First-principles data

We ran r²SCAN+rVV10 on monoclinic P21/c Hf$_{0.5}$Zr$_{0.5}$O$_2$ doped with 6.25% Sn on the cation sites (lattice-matched to the polar phase's (111) plane under +2% biaxial strain, own minimum-energy orientation, cation disorder from a single Hf$_{15}$Zr$_{15}$Sn$_2$O$_{64}$ SQS) and found that its effective number of nearest neighbors of O is 3.4 and its average first-shell bond length of O is 2.129 Å.
We ran r²SCAN+rVV10 on zinc blende Zn0.67Mg0.33O with Hf on 4.17% of the cation sites and compensating vacancies on 4.17% of the cation sites (stress-free, one quasi-random Zn28Mg16Hf2O48 cell) and found that its effective number of nearest neighbors of O is 3.8 and its average first-shell bond length of O is 1.966 Å.
We ran r²SCAN+rVV10 on Y-doped antipolar orthorhombic Pbca Hf$_{0.25}$Zr$_{0.75}$O$_2$ with 6.25% Y on the cation sites and 1.56% charge-compensating O vacancies on the O sites (σ = 0, single SQS configuration, Zr$_{23}$Hf$_7$Y$_2$O$_{63}$) and found that its effective number of nearest neighbors of O is 3.4 and its average first-shell bond length of O is 2.146 Å.
We ran r²SCAN+rVV10 on Ti-doped antipolar orthorhombic Pbca Hf$_{0.25}$Zr$_{0.75}$O$_2$ with 6.25% of the cation sites occupied by Ti (σ = 0, single SQS configuration, Zr$_{23}$Hf$_7$Ti$_2$O$_{64}$) and found that its effective number of nearest neighbors of O is 3.4 and its average first-shell bond length of O is 2.133 Å.
We ran r²SCAN+rVV10 on (Ca,Ta)-codoped HfO$_2$ in the non-polar Pbcn phase, with Ca on 3.12% and Ta on 6.25% of cation sites (σ = 0, single SQS configuration, Hf$_{29}$Ta$_2$CaO$_{64}$) and found that its effective number of nearest neighbors of O is 2.9 and its average first-shell bond length of O is 2.074 Å.
When antipolar orthorhombic (Pbca) Hf0.5Zr0.5O2 with Al on 12.5% of the cation sites and compensating vacancies on 3.12% of the O sites (clamped to the polar phase's (111) plane at -2% biaxial strain, in its own lowest orientation, one quasi-random Hf14Zr14Al4O62 cell) is calculated with r²SCAN+rVV10, the effective number of nearest neighbors of O is 3.2 and the average first-shell bond length of O is 2.085 Å.
We ran r²SCAN+rVV10 on (La,V)-codoped HfO$_2$ in the non-polar Pbcn phase, with La on 6.25% and V on 6.25% of cation sites (σ = 0, single SQS configuration, Hf$_{28}$La$_2$V$_2$O$_{64}$) and found that its effective number of nearest neighbors of O is 2.7 and its average first-shell bond length of O is 2.054 Å.
When magnesium and tantalum co-doped ZrO$_2$, monoclinic P21/c polymorph, 6.25% and 12.5% of cation sites respectively (σ = 0, single SQS configuration, Zr$_{26}$Ta$_4$Mg$_2$O$_{64}$) is calculated with r²SCAN+rVV10, the effective number of nearest neighbors of O is 3.4 and the average first-shell bond length of O is 2.124 Å.
When B3 (zinc blende) Zn$_{0.67}$Mg$_{0.33}$O containing 8.33 at.% substitutional Na (cation-site basis) and 4.17% compensating V_O (O-site basis) (σ = 0, single SQS configuration, Zn$_{28}$Mg$_{16}$Na$_4$O$_{46}$) is calculated with r²SCAN+rVV10, the effective number of nearest neighbors of O is 3.9 and the average first-shell bond length of O is 1.966 Å.
We ran r²SCAN+rVV10 on magnesium and niobium co-doped ZrO$_2$, monoclinic P21/c polymorph, 6.25% and 12.5% of cation sites respectively (σ = 0, single SQS configuration, Zr$_{26}$Nb$_4$Mg$_2$O$_{64}$) and found that its effective number of nearest neighbors of O is 3.4 and its average first-shell bond length of O is 2.123 Å.
When t-Hf$_{0.5}$Zr$_{0.5}$O$_2$:Ba (P42/nmc) with 6.25% Ba on the cation sublattice and 3.12% charge-compensating V_O on the O sublattice (lattice-matched to the polar phase's (001) plane under 0% biaxial strain, own minimum-energy orientation, cation disorder from a single Hf$_{15}$Zr$_{15}$Ba$_2$O$_{62}$ SQS) is calculated with r²SCAN+rVV10 (remark: the tetragonal cell is distorted, and is tetragonal only on average), the effective number of nearest neighbors of O is 3.3 and the average first-shell bond length of O is 2.141 Å.
We ran r²SCAN+rVV10 on polar orthorhombic (Pca21) HfO2 with Al on 6.25% of the cation sites and Nb on 6.25% of the cation sites (clamped to the polar phase's (001) plane at -2% biaxial strain, in its own lowest orientation, one quasi-random Hf28Al2Nb2O64 cell) and found that its effective number of nearest neighbors of O is 3.3 and its average first-shell bond length of O is 2.105 Å.
When layered hexagonal ZnO alloyed with Li and Al (4.17% and 4.17% of the cation sublattice, respectively), flat layers imposed (σ = 0, single SQS configuration, Zn$_{44}$Li$_2$Al$_2$O$_{48}$) is calculated with r²SCAN+rVV10, the effective number of nearest neighbors of O is 4.4 and the average first-shell bond length of O is 2.010 Å.
When barium and niobium co-doped ZrO$_2$, monoclinic P21/c polymorph, 6.25% and 12.5% of cation sites respectively (σ = 0, single SQS configuration, Zr$_{26}$Nb$_4$Ba$_2$O$_{64}$) is calculated with r²SCAN+rVV10, the effective number of nearest neighbors of O is 3.2 and the average first-shell bond length of O is 2.127 Å.
We ran r²SCAN+rVV10 on rock salt ZnO with Li on 8.33% of the cation sites and Sc on 8.33% of the cation sites (stress-free, one quasi-random Zn40Li4Sc4O48 cell) and found that its effective number of nearest neighbors of O is 5.9 and its average first-shell bond length of O is 2.128 Å.
When Ho-doped antipolar orthorhombic Pbca Hf$_{0.5}$Zr$_{0.5}$O$_2$ with 6.25% Ho on the cation sites and 1.56% charge-compensating O vacancies on the O sites (σ = 0, single SQS configuration, Hf$_{15}$Zr$_{15}$Ho$_2$O$_{63}$) is calculated with r²SCAN+rVV10, the effective number of nearest neighbors of O is 3.4 and the average first-shell bond length of O is 2.142 Å.
We ran r²SCAN+rVV10 on (Sc,P)-codoped HfO$_2$ in the non-polar Pbcn phase, with Sc on 3.12% and P on 3.12% of cation sites (σ = 0, single SQS configuration, Hf$_{30}$ScPO$_{64}$) and found that its effective number of nearest neighbors of O is 2.8 and its average first-shell bond length of O is 2.042 Å.
When the tetragonal (P42/nmc) phase of Hf$_{0.5}$Zr$_{0.5}$O$_2$ with cation-site Sc on 3.12% of cation sites and anion-site H on 1.56% of anion sites (σ = 0, single SQS configuration, Zr$_{16}$Hf$_{15}$ScO$_{63}$H) is calculated with r²SCAN+rVV10, the effective number of nearest neighbors of O is 3.3, the average first-shell bond length of O is 2.147 Å, the effective number of nearest neighbors of H is 2.6 and the average first-shell bond length of H is 2.120 Å.
We ran r²SCAN+rVV10 on Pca2₁ ZrO$_2$ with La on 6.25% and Nb on 6.25% of the cation sites (lattice-matched to the polar phase's (001) plane under 0% biaxial strain, own minimum-energy orientation, cation disorder from a single Zr$_{28}$La$_2$Nb$_2$O$_{64}$ SQS) and found that its effective number of nearest neighbors of O is 3.3 and its average first-shell bond length of O is 2.143 Å.